Calculated properties

r²SCAN predicts that K2NaGdF6 (space group No. 225) has a mean electron effective mass of 3.30 m_e.